Computed values

Ta2MoRe (Fm-3m), dilute Cu solute by r²SCAN => E_sol(Cu) 0.90 eV, enthalpy of solution of Cu at saturation 0.90 eV, change in crystal volume on incorporating a single copper impurity -2.4 Å^3, ΔH_sol(saturation) − ΔH_sol(elemental reference) 0.00 eV
ZrAuAl (No. 186) by r²SCAN => E_f -0.7 eV/atom
Mo3Re2C(211) surface (No. 213) by r²SCAN => vacuum work function 4.3 eV
CaNi4B(11-20) surface (No. 191), spin-restricted by GGA-PBEsol => E_surf 2.1 J/m2
P4N3Cl11 (R3) by HSE => calculated VBM–CBM gap 4.3 eV
Ni5Ge3 (No. 189) by r²SCAN => total magnetic moment per atom 0.0 μB/atom
Cu24Al7Pb (No. 44) by DFT-LDA => total magnetic moment per atom 0.0 μB/atom
Ca2CoNbO6 (No. 14) by r2SCAN+U => total magnetic moment per atom 0.0 μB/atom